Calculated properties

| Formula | Space group | System | Method | Remark | Result |
|---|---|---|---|---|---|
| Y3Zr3TaN8 | #166 | neutral native Ta interstitial, 60-atom supercell | DFT-PBEsol | - | average DOS within approximately ±0.4 eV of the Fermi level 0.205 states/eV per atom |
| (010)-oriented Co3Pt3Ni2 surface | #71 | 9.3-Å-thick slab | DFT-HSE06 | doubtful: the cells may be in different spin or electronic states, so their differences needn't come from the stated change | average DOS within approximately ±0.2 eV of the Fermi level 0.271 states/eV per atom; electron spin polarization in an energy window around E_F -13.39 %; maximum local spin moment 2.464 μB |
| layered lithium niobite | - | W-on-Nb substitution, 1 in every 8 substituted | MS0 | doubtful: it includes the strain energy of another functional's geometry | energy of substitution 3.90 eV |
| Pd6Ni2AgSn3 | #12 | - | SevenNet-l3i5 (machine-learned potential) | - | E_form -0.37 eV per atom |